formula & space group & theory & La 5d projected DOS at the Fermi level (states/eV per La atom) & La 4f projected DOS at the Fermi level (states/eV per La atom) & Fe 3d projected DOS at the Fermi level (states/eV per Fe atom) & Ge 4s projected DOS at the Fermi level (states/eV per Ge atom) & Ge 4p projected DOS at the Fermi level (states/eV per Ge atom) \\
\hline
LaFe4Ge6 (lanthanum iron germanide) & No. 121 & DFT (r2SCAN) & 0.056 & 0.018 & 0.22 & 0.005 & 0.039 \\